Calculated properties

## NaLuO2 [I41/amd, tetragonal]
RPBE results
V/N: 13.1 Å^3/atom

## FeCoPdNi [Pmmm, orthorhombic]
DFT-PBEsol results
density: 9.868 g/cm3
average nearest-neighbour interatomic distance: 2.526 Å
lattice parameter a: 3.562 Å
b-axis length: 3.582 Å
c lattice constant: 3.692 Å
avg. NN distance at the Pd site (12 neighbors): 2.554 Å